* amorphous Ga-Zn oxide (Ga:Zn = 1:1), O atom (bonded to 2 Ga and 1 Zn; 2.93 Å from the defect) at an O vacancy holding two H (charge +2; as one H on metal and a hydroxyl; the missing O was bonded to 2 Ga and 1 Zn; nearest metals Ga at 1.8 Å, Zn at 2.2 Å, Ga at 2.9 Å, Zn at 3.1 Å and Ga at 3.2 Å): DFT-r2SCAN (remark: not checked against measurements; a learned potential made the glass; without the cell's charged background, about 0.2 eV higher per unit of positive charge; with the core hole its sign may differ) initial-state O 1s binding-energy shift (relative to its element's mean in the defect-free film) -0.10 eV, initial-state O 1s binding-energy shift (relative to the same atom without the defect) 0.04 eV
* amorphous Ga2O3, O atom (bonded to 4 Ga; 3.75 Å from the defect) at an O vacancy (charge 0; the missing O was bonded to 3 Ga; nearest metals Ga at 1.6 Å, Ga at 1.7 Å, Ga at 1.8 Å, Ga at 3.2 Å and Ga at 3.4 Å): DFT-r2SCAN (remark: not checked against measurements; a learned potential made the glass; with the core hole its sign may differ) initial-state O 1s binding-energy shift (relative to its element's mean in the defect-free film) 0.51 eV, initial-state O 1s binding-energy shift (relative to the same atom without the defect) 0.03 eV